Within harmonic transition-state theory on RPBE//rev-vdW-DF2, AlClI* → AlI* + Cl* on Al/Co-terminated CoAl(110) (remark: the barrier may be far too high, as the path may not begin at the reactant's lowest pose) is found to have a lg(k_rev/s⁻¹) at 300 °C, site-normalised, unit coverages of 8.8.

Within rev-vdW-DF2, a 6-atom Mn cluster on monolayer WSe2 (lowest form found, unreacted with the surface) (remark: the same calculation in r2SCAN+rVV10 missed its lab check) is found to have an energy gain per atom on clustering of isolated adatoms (positive if clustering is favorable) of 1.27 eV, an Eb/n relative to isolated gas-phase atoms (positive = bound) of 1.73 eV, a fragmentation energy into adsorbed clusters of 4 and 2 atoms of 2.43 eV and a fragmentation energy into adsorbed clusters of 3 and 3 atoms of 2.37 eV.